Zr4Co3NiSi4 (I-42m), +1.5% biaxial strain in the (001) plane; SCAN+rVV10; density of states within about 0.4 eV of the Fermi level: 0.617 states/eV per atom; spin polarisation near the Fermi level: -65.72 %; largest spin moment on one atom: 0.966 μB
Cs2CuRhF6 (Fm-3m, #225); WC; computed smallest direct gap: 0.965 eV
C7H7Cl2CuN7 (P-1, #2); DD-r2SCANH; net magnetic moment: 0.04 μB/atom
VCo3 (Pm-3m), +1% biaxial strain in the (111) plane; SCAN; density of states within about 0.2 eV of the Fermi level: 0.598 states/eV per atom; mean Fermi velocity: 3.157 10⁵ m/s
C2H8ClNOSn (P-1, #2); r2SCAN+rVV10; volume: 11.3 Å³/atom
Ti2Fe2RhNiAl2 (P-4m2, #115); PBEsol; volume: 12.5 Å³/atom
ordered Ge2.5Si0.5C2 (Imm2, #44), pressure: 3 GPa; GFN1-xTB (tight binding); density of states within about 0.2 eV of the Fermi level: 0.197 states/eV per atom
Re2SSeTe2 (P3m1); LDA+SOC; computed band gap: 0.00 eV
SrCaMg2Cu4 (P4/mmm, #123), uniaxial [100] strain of +2%, laterally clamped; r²SCAN; density of states within about 0.4 eV of the Fermi level: 0.410 states/eV per atom; energy relative to the unstrained cell: 1.257 meV/atom; uniaxial stress, positive in tension: 1.417 GPa
PdAu4Ag3 (I4/mmm, #139), biaxially strained by +2.4% in the (001) plane; EAM (force field); volume: 16.7 Å³/atom
TiN (P63/mmc); HSE06 (remark: doubtful: it includes the strain energy of another functional's geometry); formation energy: -1.66 eV/atom; vs expt.: TiN (NaCl type, Fm-3m): formation enthalpy = -336 kJ/mol, or -1.74 eV/atom (298 K)
Ir2AgCu3Al2 (R3m), +2% biaxial strain in the (0001) plane, other dimensions held; mBEEF; density of states within about 0.2 eV of the Fermi level: 0.424 states/eV per atom